DFT results

At the r2SCAN level, Zn<sub>15</sub>PdO<sub>16</sub> (P1, triclinic) shows a density of 5.83 g/cm³, an energy above competing phases of 68 meV/atom and a cohesive energy of 3.74 eV/atom.
According to r2SCAN, an isolated As impurity in V<sub>3</sub>SiC<sub>2</sub> (P6<sub>3</sub>/mmc, hexagonal) has a heat of solution of As on C's site of 2.72 eV, a heat of solution of As on C's site at saturation of 3.08 eV and a change of volume by one atom of As on C's site of 15.4 Å³.
At the r2SCAN level, Cd2Si2AsP3 (C2) shows a shear modulus of 40 GPa and a Young's modulus of 104 GPa.
At the r2SCAN level, Ti<sub>4</sub>Rh<sub>3</sub>(11-20) surface (R-3, rhombohedral) shows a work function of 3.94 eV.
According to r2SCAN, Ta4Nb2Fe7 (R-3m) has a bulk modulus of 187 GPa.
According to LDA, Ta<sub>5</sub>Ge<sub>3</sub>B (P6<sub>3</sub>/mcm, hexagonal) has a volume of 14.6 Å³/atom.
At the r2SCAN+rVV10 level, SmBiTe3 (R3m) shows a shear modulus of 19 GPa and a Young's modulus of 47 GPa.
According to r2SCAN+rVV10, Hf<sub>4</sub>Bi<sub>3</sub>Te (P4mm, tetragonal) has a volume of 25.9 Å³/atom.